B2 NiMn by r2SCAN -> max. atomic moment 3.78 μB, magnetization 2.25 T, absolute spin polarisation at the Fermi level 39 %, energy advantage of parallel spin alignment over the best alternative arrangement 139 meV per magnetic atom
GaZnMn2 (P4/mmm, no. 123) by r2SCAN -> max. atomic moment 3.65 μB, magnetization 0.00 T, absolute spin polarisation at the Fermi level 0.00 %, energy advantage of parallel spin alignment over the best alternative arrangement -55 meV per magnetic atom
Ba4Cr3O10 (I4/mmm) by r2SCAN (remark: the magnetic order is undecided) -> max. atomic moment 1.66 μB, magnetization 0.00 T
Ni15Mn4Zr (P4/mmm, no. 123) by r2SCAN (remark: the magnetic order is undecided) -> max. atomic moment 3.61 μB, magnetization 1.12 T, absolute spin polarisation at the Fermi level 38 %, energy advantage of parallel spin alignment over the best alternative arrangement 2 meV per magnetic atom
MnNbOF5·4H2O (P21) by r2SCAN+U+rVV10 -> max. atomic moment 4.22 μB, magnetization 0.00 T, energy advantage of parallel spin alignment over the best alternative arrangement -1 meV per magnetic atom
Nb6NaSe8 (I-42m, no. 121) by r2SCAN -> max. atomic moment 1.35 μB, magnetization 0.00 T, absolute spin polarisation at the Fermi level 0.00 %, energy advantage of parallel spin alignment over the best alternative arrangement -270 meV per magnetic atom
GdMg5Sb4 (P-3m1) by r2SCAN -> max. atomic moment 7.21 μB, magnetization 0.32 T, absolute spin polarisation at the Fermi level 13 %, energy advantage of parallel spin alignment over the best alternative arrangement 9 meV per magnetic atom
MoVTi3 (P21/m, no. 11) by r2SCAN -> max. atomic moment 1.64 μB, magnetization 0.00 T, absolute spin polarisation at the Fermi level 0.00 %, energy advantage of parallel spin alignment over the best alternative arrangement -57 meV per magnetic atom
MnZn4Te4Se (I-4, no. 82) by r2SCAN (remark: the magnetic order is undecided) -> max. atomic moment 4.37 μB, magnetization 0.21 T, energy advantage of parallel spin alignment over the best alternative arrangement -4 meV per magnetic atom
Ni2MgO4 (I41/amd, no. 141) by r2SCAN+U -> max. atomic moment 0.98 μB, magnetization 0.33 T, energy advantage of parallel spin alignment over the best alternative arrangement 4 meV per magnetic atom
ZrPdF6 (Fm-3m, no. 225) by HSE06 (remark: the magnetic order is undecided) -> max. atomic moment 1.52 μB, magnetization 0.00 T
Co2PuB2 (I4/mmm, no. 139) by r2SCAN -> max. atomic moment 4.69 μB, magnetization 0.98 T, absolute spin polarisation at the Fermi level 47 %